According to r²SCAN, monoclinic YCuSi3 (P2/m, no. 10) has a small-sphere absorption in water over the 400–700 nm range of 12 μm²/μm³ and a small-sphere absorption in water over the 700–1350 nm range of 4.5 μm²/μm³.